We ran HSE06 on Rh on Ti's site in Pb2ZrTiO6 (R3m) and found that its nearest-neighbor Rh-O distance (charge state +4) is 1.85 Å, its off-center displacement of Rh (charge state +4) is 0.18 Å, its nearest-neighbor Rh-O distance (charge state +1) is 1.79 Å, its off-center displacement of Rh (charge state +1) is 0.15 Å, its nearest-neighbor Rh-O distance (charge state 0) is 1.95 Å and its off-center displacement of Rh (charge state 0) is 0.15 Å. When a rhodium-on-gallium substitution in alpha-gallium(III) oxide is calculated with r2SCAN, the nearest-neighbor Rh-O distance (charge state +3) is 1.89 Å, the off-center displacement of Rh (charge state +3) is 0.14 Å, the nearest-neighbor Rh-O distance (charge state +2) is 1.92 Å, the off-center displacement of Rh (charge state +2) is 0.13 Å, the nearest-neighbor Rh-O distance (charge state +1) is 1.97 Å and the off-center displacement of Rh (charge state +1) is 0.12 Å. When a rhodium-on-tellurium substitution in alpha-tellurium dioxide (P4$_1$2$_1$2, no. 92) is calculated with r2SCAN (remark: this charge state isn't settled), the nearest-neighbor Rh-O distance (charge state 0) is 1.84 Å and the off-center displacement of Rh (charge state 0) is 0.29 Å.